DFT-LDA predicts that Al3In5P2Sb6 (space group Pm) (remark: doubtful: it includes the strain energy of another functional's geometry) has an alloy formation enthalpy from the R3m parent compounds Al₄PSb₃ and In₄PSb₃ of 7.711 meV atom⁻¹.